ZrMo2O8 in Pmn21 by r²SCAN+D3(BJ)-ATM → mean electronic relative permittivity 3.462, long-wavelength refractive index (mean over directions) 1.861